Computed values

Task: estimate the r2SCAN meta-GGA result for Pt9Co4Fe2Cr in P4/mmm, no. 123.
Answer: heat of formation -0.24 eV per atom

Task: estimate the HSE06 with spin-orbit coupling result for palladium disulfide in Pbca, no. 61.
Answer: calculated bandgap 1.22 eV

Q: What does r²SCAN+rVV10 give for Ta2Ba3S6 in Pm, no. 6 (treated as non-magnetic)?
A: The V/N is 27.9 Å³ per atom.

Task: estimate the r2SCAN meta-GGA result for Sc4Rh3Sn in R-3m.
Answer: net spin moment 0.00 μB/atom

Task: estimate the RPBE result for the (110) face of Zn3Ti3C in Fd-3m, no. 227.
Answer: RPBE-calculated chlorine adsorption energy ΔE_Cl* -2.46 eV, adsorption energy of OH calculated with the RPBE functional -2.01 eV and RPBE adsorption energy difference ΔE_Cl − ΔE_OH -0.45 eV

Q: What does r2SCAN meta-GGA give for Ni5Co6Lu5 in Imm2, no. 44?
A: The net spin moment is 0.49 μB/atom.

Task: estimate the r2SCAN meta-GGA result for Ir4Rh2Cr in P-31m, no. 162.
Answer: net spin moment 0.00 μB/atom

Q: What does HSE06 hybrid DFT give for Zn2CuBS4 in I-42m, no. 121?
A: The calculated Eg (direct) is 3.44 eV, the ρ_calc is 4.07 g cm⁻³ and the formation energy with respect to competing phases is 18 meV per atom.

Task: estimate the HSE06+D3 result for Ag2CdSiTe3Se in Cm.
Answer: V/N 28.5 Å³ per atom

Task: estimate the r2SCAN meta-GGA result for the (001) surface of MnFeCo2 in P4/nmm.
Answer: E_surf 1.59 J/m^2

Q: What does r2SCAN meta-GGA give for Al15RuCo15B in Cm, no. 8?
A: The V/N is 11.2 Å³ per atom.

Task: estimate the r2SCAN meta-GGA result for GaCoSc in Pnma, no. 62.
Answer: elastic shear modulus 47 GPa and modulus of elasticity in tension 121 GPa

Task: estimate the r2SCAN meta-GGA result for the (111) face of Bi3YO6 in Ia-3, no. 206.
Answer: E_surf 0.29 J/m^2

Q: What does r2SCAN meta-GGA give for the (20-1) surface of La2BC in C2/m?
A: The E_surf is 0.45 J/m^2.

Task: estimate the r²SCAN+D4 result for the (010) face of LiHTeO4 in Pc, no. 7.
Answer: E_surf 0.56 J/m^2

Task: estimate the r2SCAN meta-GGA result for Ti8Zr4Sc8N19 in R-3m, no. 166.
Answer: elastic shear modulus 166 GPa and modulus of elasticity in tension 405 GPa

Q: What does r2SCAN meta-GGA give for magnesium cyanamide in R-3m, no. 166?
A: The V/N is 10.9 Å³ per atom.

Q: What does r²SCAN+rVV10 give for Sb4TeSe5 in P2_1/c, no. 14?
A: The ionisation energy of a hydrogen-like donor is 2.0 meV, the effective Bohr radius of a hydrogenic donor is 64.7 Å and the total (electronic + ionic) dielectric constant ε0 for screening of a point charge is 58.3.

Task: estimate the r²SCAN+rVV10 result for the (111) face of MoMgBa2O6 in Fm-3m, no. 225.
Answer: E_surf 1.43 J/m^2

Task: estimate the r²SCAN+U+rVV10 result for Cu2WO4 in C2/c.
Answer: elastic shear modulus 36 GPa and modulus of elasticity in tension 94 GPa

Q: What does HSE06 hybrid DFT give for Zn6Cu12Ge5TeSe24 in C2, no. 5?
A: The ρ_calc is 5.43 g cm⁻³ and the formation energy with respect to competing phases is 25 meV per atom.

Task: estimate the r2SCAN meta-GGA result for B2 IrTm (elements: metals).
Answer: ΔE for the lowest-energy site swap of two unlike atoms 4.89 eV

Q: What does r²SCAN+rVV10 give for lead magnesium tungstate in Pnma, no. 62?
A: The ρ_calc is 9.30 g cm⁻³, the formation energy with respect to competing phases is -17 meV per atom and the cohesive energy per atom is 5.50 eV per atom.
In the lab, Pb2MgWO6 (C2221) shows a density of 9190 kg/m³, or 9.19 g/cm³.

Q: What does r2SCAN meta-GGA give for the (2-1-12) surface of ScTi6C3O6 in P-31m?
A: The workfunction is 3.38 eV.

Task: estimate the r2SCAN meta-GGA result for Ir2RuO6 in P4_2/mnm, no. 136.
Answer: net spin moment 0.03 μB/atom

Q: What does r2SCAN meta-GGA give for Co3Th in Cmcm, no. 63?
A: The maximum magnetic moment on an individual atom is 1.87 μ_B, the μ0M is 0.74 T, the modulus of the electron spin polarization P(EF) is 37 % and the energy by which FM order is favored over the best competing order is 23 meV per magnetic atom.

Task: estimate the r2SCAN meta-GGA result for V7ZnO16 in Pm, no. 6.
Answer: heat of formation -2.50 eV per atom

Task: estimate the r2SCAN meta-GGA result for the (210) surface of cubic SrTiO3 in Pm-3m.
Answer: E_surf 1.25 J/m^2

Task: estimate the r2SCAN meta-GGA result for alpha-BaZn2As2 in Pnma.
Answer: heat of formation -0.82 eV per atom

Task: estimate the the study of doping limits (r²SCAN+rVV10, against HSE06's band edges) result for Zn3MgTeS3 in Cmc2_1, no. 36.
Answer: n-type doping limit below the conduction band minimum 0.45 eV and p-type pinning energy relative to the VBM -0.39 eV

Q: What does HSE06 with spin-orbit coupling where it matters, at 300 K give for MnFeSnSb2P6O24 in R3, no. 146 (carriers: electrons) (remark: without spin-orbit coupling)?
A: The electron density-of-states effective mass (HSE06) is 0.45 m₀.

Task: estimate the r2SCAN meta-GGA result for a dilute P solute in RhPt2Si6 in Immm.
Answer: dilute heat of solution of P 0.69 eV, E_sol(P) at the solubility limit 1.35 eV, volume change per P solute atom 0.9 Å3 and solution enthalpy difference (at saturation minus from the element) 0.66 eV